Simulation summary

B3LYP-D4/C-PCM with 12 explicit outer waters gives the aqueous species Zn(C2H2N3)(H2O)5⁺ (octahedral, singlet, ligand bound by 1 ring N; ligand, in any protonation state: 1,2,4-triazole) a dav(Zn–N_ring) of 2.067 Å, a mean Zn–O(aqua) distance of 2.177 Å, a number of hydrogen bonds accepted from the solute by outer-shell water molecules of 9 and a number of hydrogen bonds accepted from outer-sphere water molecules of 5. B3LYP-D4/C-PCM with 12 explicit outer waters predicts that the [Zn(C3H3NS)(H2O)5]²⁺ complex in water (octahedral, singlet, ligand bound by 1 ring N; ligand, in any protonation state: thiazole) has a dav(Zn–N_ring) of 2.116 Å, a mean Zn–O(aqua) distance of 2.161 Å, a number of hydrogen bonds accepted from the solute by outer-shell water molecules of 10 and a number of hydrogen bonds accepted from outer-sphere water molecules of 4.